When CuS [Fm-3m] is calculated with rev-vdW-DF2, the ΔHf is -0.22 eV per atom. Experimentally, CuS (P63/mmc) has a formation enthalpy of -53.1 kJ/mol (298 K).
When ordered Sn₀.₅Ge₀.₅O₂ [Cmmm, no. 65] (+2% biaxial strain in the (001) plane, other dimensions held) is calculated with rigid-ion Morse (force field) (remark: without LO-TO splitting), the highest Γ-point phonon frequency is 860 1/cm.
We ran DFT (r2SCAN) on the cobalt nickel silicide Co₃NiSi₈ [C2/m, no. 12] (-1% uniaxial strain along [010]) and found that its largest Co–ligand distance in the first coordination shell is 2.313 angstrom and its mean ε_trans is 0.319 %.
When the molybdenum silicide MoSi [P2₁3, no. 198] is calculated with WC (remark: doubtful: it includes the strain energy of another functional's geometry), the ΔHf is -0.39 eV per atom.
We ran hybrid DFT (HSE06) on 1T-hafnium diselenide (at 2 GPa) (remark: doubtful: the step to a band edge, which was taken from another method's bands, may not hold here) and found that its theoretical E_gap is 0.67 eV. In the lab, HfSe2 (P-3m1) at ambient pressure shows a band gap of 1.1 eV.
When TiMoN2 [Pmm2] (+2% biaxial strain in the (100) plane, other dimensions held) is calculated with PET-OMat-S (machine-learned potential), the strain energy is 17.82 meV per atom and the mean in-plane stress (negative in compression) is 13.67 GPa.
When fluorite-type nickel disilicide (at 4.5 GPa) is calculated with revPBE, the density of electronic states g(E) within roughly 0.2 eV on either side of the Fermi level is 0.291 states/eV per atom and the average vF is 6.584 10⁵ m/s.
When the hafnium zirconium nitride Hf₅Zr₂N₇ [C2/m, no. 12] (at 9 GPa) is calculated with DFT-PBE, the cell length a is 13.89 angstrom, the cell parameter along the b axis is 3.178 angstrom, the cell length c is 7.818 angstrom, the ρ is 12.17 g/cc, the average nearest-neighbor distance is 2.233 angstrom and the shortest Hf–neighbor distance in the first coordination shell is 2.212 angstrom.
When intermetallic PdIn [Pm-3m, no. 221] (+2% biaxial strain in the (001) plane) is calculated with PET-MAD-S 1.6 (machine-learned potential), the strain energy is 1.908 meV per atom and the mean in-plane stress (negative in compression) is 1.010 GPa.
When the lead hafnium zirconium selenide Pb₃HfZr₂Se₉ [P3m1, no. 156] is calculated with DFT (r2SCAN), the ΔHf is -1.04 eV per atom.
We ran DFT-PBEsol on the lanthanum iron aluminum oxide La₃FeAl₂O₉ [P4/mmm, no. 123] (+1% uniaxial strain along [001]) and found that its density of electronic states g(E) within roughly 0.4 eV on either side of the Fermi level is 0.181 states/eV per atom, its spin polarization near the Fermi level is -54.87 %, its largest on-site spin moment is 2.222 Bohr magnetons, its strain energy is 0.901 meV per atom and its tension-positive uniaxial stress is 2.843 GPa.
We ran DFT-PBE on Cs₂WBr₃I₃ [R3m, no. 160] and found that its density of electronic states g(E) within roughly 0.2 eV on either side of the Fermi level is 1.163 states/eV per atom.
When CuGaI4 [P2/m] is calculated with r2SCAN+D3(BJ) (remark: doubtful: it includes the strain energy of another functional's geometry), the ΔHf is -0.56 eV per atom.
We ran SevenNet-l3i5 (machine-learned potential) on KLaHf2O6 [P4/mmm] and found that its volume per atom is 14.0 Å³/atom.
We ran PBE0 on B3 aluminium phosphide and found that its theoretical Eg (direct) is 4.803 eV. When AlP (F-43m) is measured, the smallest direct gap is 3.62 eV (zincblende, 298 K).
We ran rev-vdW-DF2 on the zinc iron selenide ZnFeSe₂ [P-4m2, no. 115] (-2% uniaxial strain along [001]) and found that its largest on-site spin moment is 2.838 Bohr magnetons, its strain energy is 0.623 meV per atom and its tension-positive uniaxial stress is -0.454 GPa.
We ran DFT (LDA) on InAsO₄ (indium(III) arsenate) [P3₁21, no. 152] and found that its theoretical E_gap is 2.27 eV.
We ran DFT (LDA) on the ruthenium niobium oxide RuNb₃O₈ [Immm, no. 71] and found that its bulk elastic modulus is 269 GPa.
When the yttrium scandium nitride Y₃Sc₄N₇ [R-3m, no. 166] (R-3m order with 43% unlike pairs) is calculated with DFT-PBE (remark: doubtful: it includes the strain energy of another functional's geometry), the ΔHf is -1.79 eV per atom.
We ran DFT-PBE on ordered K₀.₅Rb₀.₅MnF₃ [Fm-3m, no. 225] and found that its cell length a is 8.550 angstrom, its ρ is 3.703 g/cc, its average nearest-neighbor distance is 2.315 angstrom, its shortest F–neighbor distance in the first coordination shell is 2.137 angstrom and its largest F–ligand distance in the first coordination shell is 2.137 angstrom.
We ran DFT (r2SCAN) on the tungsten titanium oxide WTiO₄ [Pmn2₁, no. 31] (at 6 GPa) and found that its cell length a is 2.836 angstrom, its cell parameter along the b axis is 9.471 angstrom, its cell length c is 4.743 angstrom, its ρ is 7.710 g/cc, its average nearest-neighbor distance is 1.931 angstrom and its shortest O–neighbor distance in the first coordination shell is 1.890 angstrom.
We ran DFT-PBE on the ruthenium cobalt silicide RuCoSi₂ [P2₁, no. 4] (+3.6% shear strain between [010] and [100]) and found that its net magnetic moment μ is 0.17 μ_B/atom.
When Y2InGaS6 [P-6m2] (at 6 GPa) is calculated with DFT (r2SCAN), the theoretical Eg (direct) is 0.964 eV.
When ordered PtS₀.₅SeTe₀.₅ [Pm, no. 6] is calculated with WC, the density of electronic states g(E) within roughly 0.2 eV on either side of the Fermi level is 0.278 states/eV per atom.